{"compound": "monoclinic AgAuSe", "space_group": "C2/m, monoclinic", "system": "(100) surface plane", "method": "r²SCAN", "surface energy γ [J m-2]": 0.23}